Simulation summary

formula & space group & case & method & remark & ionisation potential at the HSE06 level [eV] & electron affinity χ of the lowest-energy surface calculated with HSE06 [eV] \\
\hline
zinc metavanadate (ZnV$_{2}$O$_{6}$) & Ccce, No. 68 & (010) surface plane & HSE06, as a correction to r²SCAN+rVV10 & - & 9.51 & 6.71 \\
GaO(OH) & P63mc & (10-10) surface & HSE06, as a correction to r²SCAN+rVV10 & the crystal distorts in a learned potential & 8.25 & 2.84 \\